Computed values

When ZnHfO3 [R3c, no. 161] (under +3% shear between [11-20] and [0001]) is calculated with DFT (PBEsol), the conduction-band effective mass is 0.39 m₀.